## monoclinic Hf1 Mo1 Sb4 [Cm]
HSE06+D3 results
density ρ: 9.83 g/cm3
energy above the convex hull of competing phases: 7 meV atom⁻¹

## orthorhombic Br1 Ho1 Se1 [Pmmn]
DFT (PBEsol) results
energy to promote an f electron to empty band states (Hubbard-I limit): 6.6 eV

## hexagonal In1 N3 Zr4 [P6$_{3}$/mmc]
r2SCAN meta-GGA results
density ρ: 7.36 g/cm3
energy above the convex hull of competing phases: -3 meV atom⁻¹
cohesive energy of the solid: 6.52 eV/atom
Fermi-level density of states: 0.25 per eV per atom

## orthorhombic Cd1 Cu2 O3 [Pmmn]
r2SCAN meta-GGA results
V/N: 12 Å³ per atom

## monoclinic Cs1 Sb1 Sn1 Te3 [P2$_{1}$/m]
r2SCAN+rVV10 results
V/N: 40 Å³ per atom

## CoIr2 [Immm]
r2SCAN meta-GGA results
V/N: 13 Å³ per atom

## monoclinic As4 Si2 Sr3 [C2/c], element: Li
the filling of voids (r2SCAN) results
inserted Li per f.u.: 2

## MgIn2Se4 [R-3m], neutral Se vacancy, Se-rich
r2SCAN+rVV10 results
E$_{form}$: 1.6 eV

## orthorhombic Al1 Ca1 Na1 O7 Si2 [Cmm2]
r2SCAN meta-GGA results
density ρ: 2.92 g/cm3
energy above the convex hull of competing phases: 5 meV atom⁻¹
cohesive energy of the solid: 6.09 eV/atom
experimental value: Al1 Ca1 Na1 O7 Si2 (melilite, P-421m): density = 2.91 g/cm³ (X-ray density)

## orthorhombic Ir4 Nd11 Tl9 [Cmmm]
r2SCAN meta-GGA results
density ρ: 10.82 g/cm3
energy above the convex hull of competing phases: -32 meV atom⁻¹
Fermi-level density of states: 0.60 per eV per atom

## monoclinic Ag1 Na5 O4 [C2/m]
r2SCAN meta-GGA results
formation energy per atom: -1.2 eV/atom

## α-sodium manganese dioxide
r2SCAN+U results
formation energy per atom: -2.0 eV/atom